Computed values

the reaction CH3CC* → CH3C* + C* on Ru(0001) / RPBE//rev-vdW-DF2 / barrier height from the adsorbed reactant to the transition state 0.96 eV